DFT results

non-crystalline HfO2 carrying 6.7 OH per nm² of surface, surface Hf atom (bonded to 6 O, and to O of the adsorbate; 3.0 Å below the adsorbate-free surface's top heavy atom) beside intact adsorbed SiMe3(OH), areal coverage of 0.84 per square nanometer by r²SCAN+rVV10 (remark: one small patch, and a learned potential made the glass) => minimum bond distance r_min(Hf–O) 2.05 Å, max. Hf-O bond distance 2.33 Å, d(Hf–O_ads) 2.32 Å